Computed values

ωB97M-V//r2SCAN+rVV10 gives the reaction PH2(tBu) → PH2* + tBu* (opening one of the surface's Si-O bonds; PH2(tBu) = (tert-butyl)phosphine) on SiO₂ (amorphous, dried, strained exposed Si, 1.4 free OH/nm²) (1.45 nm² surface unit cell) (remark: r2SCAN+rVV10 missed its lab check on barriers; one patch of a glass that a learned potential made; the slab has a lower form) an activation energy E_a referenced to the adsorbed state of 2.11 eV and a transition-state level, with the zero of energy at the separated reactants of 0.91 eV.
optB88-vdW//r2SCAN+rVV10 gives the reaction C3H9OSi* + H2 → C3H10OSi + H* at a full inhibitor layer of (dimethylamino)trimethylsilane (bound by SiMe3(NMe2) + H* → SiC3H9* + C2H7N; 2.7 per nm²) on amorphous Al2O3 with 7.2 OH per nm² (1.11 nm² cell) (remark: r2SCAN+rVV10 missed its lab check on layers' densities and losses; one patch of a glass that a learned potential made; the slab has a lower form) an activation energy E_a referenced to the adsorbed state of 2.14 eV, a transition-state level, with the zero of energy at the separated reactants of 1.98 eV, an E(adsorbed products) − E(separated reactants) of 1.62 eV, an overall energy change of reaction from isolated reactants to isolated products of 2.13 eV and a desorption energy of the gaseous by-product of 0.51 eV.
ωB97M-V//r2SCAN+rVV10 with a CCSD(T) cluster correction gives the reaction SiH2Cl* → SiH* + HCl(g) (elimination from an adsorbed fragment; the group's Cl leaves with one of its own H atoms) at two bonded surface atoms (Si-SiH2Cl and Si-H) on otherwise H-covered Si(110) (1.25 nm² cell) (remark: not checked against measurements) an E_a of 3.12 eV, an activation energy of the reverse reaction starting from the adsorbed products of 0.12 eV and an E_a,overall incl. desorption (largest energy increase from any state to a later one) of 3.12 eV.
RPBE//r2SCAN+rVV10 gives the reaction Hf(NMe2)4 → Hf(NMe2)3* + NMe2* (Hf(NMe2)4 = tetrakis(dimethylamido)hafnium) on Mo(110), with half a layer of O in threefold hollows (2×1) (1.12 nm² cell) (remark: r2SCAN+rVV10 missed its lab check on barriers; from a constrained structure, not a true saddle; the adsorbed molecule has a nearly broken bond) an activation energy E_a referenced to the adsorbed state of 0.31 eV.
RPBE//r2SCAN+rVV10 predicts that the reaction SiH2Cl2(g) + H* → SiH2Cl* + HCl(g) (exchange with a surface group; the two bonds swap partners) at a surface C atom at a step's edge on step-and-terrace 4H-SiC(0001) surface, H-covered, with a step height of one bilayer (surface cell area 2.62 nm²) (remark: not checked against measurements) has an E_a (relative to the adsorbed state) of 3.32 eV, a ΔE‡ measured from the infinitely separated reactants of 3.49 eV, an activation energy of the reverse reaction starting from the adsorbed products of 1.71 eV and an E_a,overall incl. desorption (largest energy increase from any state to a later one) of 3.49 eV.
r2SCAN+rVV10 gives the reaction N-H* + AlMe2Cl → N-AlMeCl* + CH4 (first ligand exchange) on AlN(10-10), with one NH2 on each top Al and one H on each top N (0.93 nm² cell) (remark: this method missed its lab check on barriers) an E_a (relative to the adsorbed state) of 1.24 eV, a ΔE‡ measured from the infinitely separated reactants of -0.58 eV and an activation energy of the reverse reaction starting from the adsorbed products of 2.18 eV.
ωB97M-V//r2SCAN+rVV10 gives the reaction O-InMe2* + H2O → O-InMe(OH)* + CH4 (co-reactant's ligand exchange; following O-H* + InMe3 → O-InMe2* + CH4; the grafted In is bonded to one O and one OH of the surface) on hydroxylated rutile SnO₂(110) at terminal and bridging OH coverages of 4.7 and 4.7 per nm² (surface cell area 1.29 nm²) (remark: r2SCAN+rVV10 missed its lab check on barriers; a lower path may exist; sensitive to the slab's thickness) an E_a (relative to the adsorbed state) of 1.22 eV, a ΔE‡ measured from the infinitely separated reactants of 0.53 eV and an activation energy of the reverse reaction starting from the adsorbed products of 1.61 eV.
PBE0-D3(BJ) on r2SCAN+rVV10 geometries gives the reaction Hf-O + H2O → Hf-OH + H-O of one molecule with one Hf-O bond in amorphous HfO₂ network (single typical site: bond length 2.48 Å, Hf under attack with 7 O neighbors, departing O with 3 Hf neighbors and angles to the bond of 96° and 138°) (remark: barely checked against measurements; a learned potential made the glass; other bonds change too; probably about 0.2 eV too low, to judge by coupled cluster on molecules; the search is unsure in glasses with a metal; includes the molecule's move from another atom, where it may react more easily; next to no barrier is left with zero-point energy) an E_a (from the molecule's lowest state next to the bond) of 0.03 eV.
RPBE//r2SCAN+rVV10 predicts that the reaction NH3(g) → NH2* + H* (dissociative adsorption; NH2 goes to the Ga adatom and H to the N rest atom) at an adatom and the nearest rest atom (bare Ga and bare N) on clean GaN(000-1)-2×2 with Ga adatoms (1.05 nm² cell) (remark: r2SCAN+rVV10 missed its lab check on barriers) has an E_a (relative to the adsorbed state) of 0.21 eV, a ΔE‡ measured from the infinitely separated reactants of -0.67 eV and a reverse activation energy of 1.68 eV.
RPBE//r2SCAN+rVV10 predicts that the reaction SiMe2Cl2 → SiC2H6* + Cl* + Cl* (SiMe2Cl2 = dichlorodimethylsilane) on bare (0001) face of ruthenium (1.01 nm² surface unit cell) (remark: r2SCAN+rVV10 missed its lab check on barriers) has an activation energy E_a referenced to the adsorbed state of 0.67 eV and a transition-state level, with the zero of energy at the separated reactants of 1.20 eV.
RPBE//r2SCAN+rVV10 predicts that the reaction O-H* + SiMe3(NMe2) → O-SiMe3* + HNMe2 (first ligand exchange) on β-Si₃N₄(0001) substrate with reactive-site densities of 6.0 OH/nm² and 6.0 NH/nm² (surface cell area 1.50 nm²) (remark: r2SCAN+rVV10 missed its lab check on barriers) has an E_a (relative to the adsorbed state) of 1.29 eV, a ΔE‡ measured from the infinitely separated reactants of 1.25 eV, an activation energy of the reverse reaction starting from the adsorbed products of 2.01 eV and an E_a,overall incl. desorption (largest energy increase from any state to a later one) of 1.29 eV.
rev-vdW-DF2//r2SCAN+rVV10 predicts that the etch step *WCl + *Cl → WCl2(g) (the W is an adatom, and takes Cl from the terrace) on W(110) at a terrace loading of 3.5 Cl/nm² (surface unit cell of 1.13 nm²) (remark: not checked against measurements) has an E_a of 0.61 eV and an E_a,rev (from the adsorbed products) of 0.69 eV.
r2SCAN+rVV10 gives the reaction Ge2H6 → GeH3* + GeH3* on Ge(100)-(2×1) with H-Ge-Ge-H surface dimers (one H per dimer atom) (1.28 nm² surface unit cell) (remark: this method missed its lab check on barriers) an activation energy E_a referenced to the adsorbed state of 2.46 eV and a transition-state level, with the zero of energy at the separated reactants of 2.08 eV.
rev-vdW-DF2//r2SCAN+rVV10 predicts that the reaction Cl* + H* → HCl(g) (recombinative desorption) at neighbouring atoms of two dimers in one row (Si-Cl and Si-H) on otherwise clean 2×1-reconstructed Si₀.₂₅Ge₀.₇₅(001) (surface cell area 2.51 nm²) (remark: r2SCAN+rVV10 missed its lab check on barriers; one random arrangement of the alloy; the saddle may be that of another motion) has an E_a of 2.16 eV, an activation energy of the reverse reaction starting from the adsorbed products of 0.04 eV and an E_a,overall incl. desorption (largest energy increase from any state to a later one) of 2.41 eV.
rev-vdW-DF2//r2SCAN+rVV10 gives the reaction Si2H6(g) → Si2H5* + H* (dissociative adsorption) at the two atoms of one dimer (bare Si and bare Si) on clean Si(001)-2×1 with one Ga atom just underneath the site (surface cell area 2.36 nm²) (remark: r2SCAN+rVV10 missed its lab check on barriers) an E_a (relative to the adsorbed state) of 0.17 eV, a ΔE‡ measured from the infinitely separated reactants of -0.36 eV, a reverse activation energy of 1.91 eV and an E_a,overall (largest energy increase from any state to a later one) of 0.17 eV.
rev-vdW-DF2//r2SCAN+rVV10 predicts that the reaction [C5H7O2]* + Ru(chd)(CO)3 → [C5H7O2]Ru(chd)(CO)2* + CO (Ru(chd)(CO)3 = tricarbonyl(1,3-cyclohexadiene)ruthenium) at a full inhibitor layer of acetylacetone (enol) (bound by Hacac → C5H7O2* + ½ H2; 3.4 per nm²) on TiN(100) (clean surface) (1.78 nm² surface unit cell) (remark: not checked against measurements; a structure isn't fully relaxed; from a constrained structure, not a true saddle; its electronic state is in doubt) has an activation energy E_a referenced to the adsorbed state of 5.82 eV.
HSE06-D3(BJ)//r2SCAN+rVV10 predicts that the reaction HfCl4 → HfCl3* + Cl* (dissociative adsorption) on bare monoclinic ZrO₂(-111) (surface cell area 1.33 nm²) (remark: r2SCAN+rVV10 missed its lab check on barriers; a lower path may exist) has an E_a (relative to the adsorbed state) of 0.80 eV, a ΔE‡ measured from the infinitely separated reactants of -2.91 eV and a reverse activation energy of 0.51 eV.
r2SCAN on r2SCAN+rVV10 geometries predicts that the reaction Si-N + H2O → Si-OH + H-N of one molecule with one Si-N bond in SiN:H (amorphous, H content 20 at.%, model Si₄₄N₆₂H₂₆) (mean value for 3 representative bonds) (remark: barely checked against measurements; the glass is a bond-switching model; probably about 0.2 eV too low, to judge by coupled cluster on molecules; many such bonds gave no path; at some sites the attacked bond doesn't fully break) has an E_a (from the molecule's lowest state next to the bond) of 1.97 eV.
rev-vdW-DF2//r2SCAN+rVV10 gives the reaction SiH4(g) → SiH3* + H* (dissociative adsorption; SiH3 goes to the As atom and H to the Ga atom) at two bonded surface atoms (bare Ga and bare As) on clean GaAs (110) (surface cell area 1.35 nm²) (remark: r2SCAN+rVV10 missed its lab check on barriers; a lower path may exist) an E_a (relative to the adsorbed state) of 1.22 eV, a ΔE‡ measured from the infinitely separated reactants of 0.93 eV, a reverse activation energy of 1.43 eV and an E_a,overall (largest energy increase from any state to a later one) of 1.22 eV.
r2SCAN+rVV10 predicts that the reaction MoO2Cl2 → MoO2Cl* + Cl* (dissociative adsorption) on Au(111) surface, no adsorbates or surface termination groups (surface cell area 1.16 nm²) (remark: this method missed its lab check on barriers; a higher saddle may lie on the way; the saddle covers only a later part of the step) has an E_a (relative to the adsorbed state) of 0.23 eV, a ΔE‡ measured from the infinitely separated reactants of -0.42 eV, a reverse activation energy of 0.08 eV and an E_a,overall (largest energy increase from any state to a later one) of 0.23 eV.
HSE06-D3(BJ)//r2SCAN+rVV10 gives the reaction Ge2H6(g) → Ge2H5* + H* (dissociative adsorption) at the two atoms of one dimer (bare Ge and bare Ge) on adsorbate-free Si(001)-(2×1) (surface cell area 2.36 nm²) (remark: r2SCAN+rVV10 missed its lab check on barriers; a barrierless path may exist) an E_a (relative to the adsorbed state) of 0.71 eV, a ΔE‡ measured from the infinitely separated reactants of -0.21 eV, a reverse activation energy of 2.10 eV and an E_a,overall (largest energy increase from any state to a later one) of 0.71 eV.
r2SCAN+rVV10 gives the reaction pyridine → C5H4N* + H* (by C-H scission) on disordered RuO₂ on Ru(0001) with an OH density of 3.8 nm⁻² (ruthenium native-oxide model) (1.57 nm² surface unit cell) (remark: this method missed its lab check on barriers; includes a rearrangement of the surface; one patch of a glass that a learned potential made) an activation energy E_a referenced to the adsorbed state of 1.63 eV.
rev-vdW-DF2 on r2SCAN+rVV10 geometries gives the reaction Ti-O + HF → Ti-F + H-O of one molecule with one Ti-O bond in amorphous TiO₂ network (at the bond site of the lowest-energy saddle point identified) (remark: barely checked against measurements; a learned potential made the glass; probably about 0.2 eV too low, to judge by coupled cluster on molecules; the search is unsure in glasses with a metal; the molecule may have easier ways to react; the attacked bond doesn't fully break; includes the molecule's move from another atom, where it may react more easily) an E_a (from the molecule's lowest state next to the bond) of 0.13 eV.
r2SCAN+rVV10 gives the reaction Ru(cymene)(chd) → C16H21Ru* + H* (by C-H scission; Ru(cymene)(chd) = (1,3-cyclohexadiene)(p-cymene)ruthenium) on bare C54-TiSi2(001) (1.57 nm² cell) (remark: this method missed its lab check on barriers; a higher saddle may lie on the way; the adsorbed molecule has a nearly broken bond; the slab has a lower form) an activation energy E_a referenced to the adsorbed state of 0.36 eV.